Task: estimate the HSE06 on r²SCAN+rVV10 geometries result for a free-standing HfO2 slab (parent phase: polar orthorhombic Pca21, orientation: (001), cation layers: 6) (polar axis [001], 2 H2O added to each side of the 26 Å² surface cell, positive and negative refer to the as-cut polarization) (remark: not checked against measurements; the film left that phase as it relaxed, and what it became depends on the search; sensitive to the arrangement of H).
Answer: vacuum-level shift on going from the negatively to the positively polarised face 0.01 eV